Calculated properties

Compound  Space group  Theory  Volume [A^3/atom]
LiS8  C2/m, monoclinic  rVV10  21
Mo3Rh  Immm, orthorhombic  GGA-PBEsol  15
ordered Cd0.75Zn0.25Te  P-4m2, tetragonal  r²SCAN  33
NbCu4  I4/m, tetragonal  DFT-LDA  12